Calculations on an H atom (of a hydroxyl; nearest O at 0.968 and 2.54 Å; its O has Zn at 2.01 Å (which has 4 O), Zn at 2.06 Å (4 O), In at 2.34 Å (6 O)) at interstitial H (charge -1; as a hydroxyl; nearest metals Zn at 2.6 Å, Zn at 2.7 Å, Zn at 2.8 Å, In at 2.9 Å and In at 3.3 Å) in amorphous phase of InGaZnO4 (270 K/ps quench) with HSE06 on r2SCAN geometries (remark: such values missed their lab check, which had only other elements; a learned potential made the glass; metals trap two of the electrons, and in HSE06 such forms are almost never as stable as charge +1; includes a lasting rearrangement of the glass) yield a ²H quadrupolar coupling constant (C_Q) of 0.293 MHz and a η (EFG) of 0.04.